Simulation summary

r2SCAN+rVV10 run on La6CoBi2 in Amm2 finished: partial DOS of La 5d states at EF per eV and La atom = 0.66, partial DOS of La 4f states at EF per eV and La atom = 0.066, partial DOS of Co 3d states at EF per eV and Co atom = 0.24, partial DOS of Bi 6s states at EF per eV and Bi atom = 0.010, partial DOS of Bi 6p states at EF per eV and Bi atom = 0.10